DFT results

With r²SCAN, we obtain for the complex formed by a Si-on-Hf antisite defect and a Si-on-Hf antisite defect in hafnium silicate (HfSiO4) (space group No. 141) (charge +2, C1 symmetry) (remark: further local modes may be missing) a mean Si–O bond length over 2 bonds for the other of the two Si atoms in the defect of 1.599 Å, an average distance between one of the two defect Si atoms and 3 neighboring O atoms of 1.614 Å and a total spin magnetic moment of 2 μ_B.